K₃Tm₂BiSe₆ [C2/m] by HSE06 (remark: 4f levels left out) -> calculated band-gap energy 3.4 eV
PbSnH₂Cl₈ [C2/m] by r²SCAN+rVV10 -> calculated band-gap energy 3.2 eV
Ca6N3Br2Cl [P-3m1] by HSE06 -> calculated band-gap energy 3.5 eV
RbSi₃As₃ [Pbam] by HSE06 -> calculated band-gap energy 1.9 eV
MnGaAlSe₄ [I4̄] by GW (G0W0 from r²SCAN) -> calculated band-gap energy 3.5 eV
AgPb₅Cl₁₂ [C2/m] by HSE06 -> calculated band-gap energy 1.5 eV
AlN by GW (G0W0 from r²SCAN) -> calculated band-gap energy 6.4 eV [experimental value: band gap 6.23 eV (300 K)]
C₁₁H₇ClO₃ [P1̄] by r²SCAN+rVV10 -> calculated band-gap energy 2.4 eV